Computed values

Formula & Symmetry & Case & measured & Method & Result \\
\hline
Li2Zn2AsP & P-4m2 & 2 + 2 superlattice & - & PET-MAD-S 1.6+D3(BJ) (machine-learned potential) & mean lattice thermal conductivity at 300 K 7.165 W/(m K); lattice thermal conductivity across the c axis at 300 K 7.563 W/(m K); lattice thermal conductivity along the c axis at 300 K 6.371 W/(m K); mean lattice thermal conductivity at 300 K with a single isotope of each element 7.298 W/(m K) \\
BeZnS2 & P3m1 & +3% biaxial strain in the (0001) plane & - & DFT-PBEsol & volume 17.4 Å³ per atom \\
BGaInP3 & P3m1 & - & - & PET-OMAD-S (machine-learned potential) & elastic constant C44 24.08 GPa; Poisson's ratio (Hill average) 0.319; Vickers hardness (empirical estimate) 5.294 GPa; longitudinal speed of sound in a polycrystal 5.554 km/s; transverse speed of sound in a polycrystal 2.865 km/s; elastic Debye temperature 360.0 K \\
LiNa2O6Rh3 & C2/m & - & - & DFT-PBEsol & volume 10.3 Å³ per atom \\
hcp Y & - & - & resistivity 57 μΩ cm (hcp, 293 K) & DFT-r2SCAN & phonon-limited resistivity at 300 K 60.6 μΩ cm \\
antifluorite Li2Se & - & - & - & DFT-PBEsol & electron effective mass 0.37 electron masses \\
zinc-blende AlAs & F-43m & +1.6% biaxial strain in the (111) plane & unstrained AlAs (F-43m): band gap 2.2 eV (0 K) & GW (G₀W₀@PBE) & computed band gap 1.90 eV \\
MgAgSn & F-43m & - & - & TPSS & bulk modulus 60 GPa \\